Calculated properties

KBa3O2 (space group Pmmn) was studied in DFT-r2SCAN, where its smallest eigenvalue of the plasma frequency tensor equals 1.81 eV, its plasma frequency anisotropy ω_p,mid/ω_p,max along the principal axes equals 0.61, its flat-surface absorptance averaged over the solar spectrum equals 56 %, its visible light transmittance of a film 10 nm thick equals 87 %, its localised surface plasmon Q factor (−ε_1/ε_2) for 633 nm light equals 0.62 and its spectral reflectance at 633 nm equals 42 %.
CaNbO3 (space group Pnma) (wavelength: 633, thickness: 10) was studied in DFT-r2SCAN, where its smallest eigenvalue of the plasma frequency tensor equals 3.29 eV, its plasma frequency anisotropy ω_p,mid/ω_p,max along the principal axes equals 0.97, its spectral width of the transparent region above the lowest plasmon frequency equals 2.61 eV, its spectral reflectance at 633 nm equals 44 %, its localised surface plasmon Q factor (−ε_1/ε_2) for 633 nm light equals 1.05 and its perceptual lightness L* equals 41.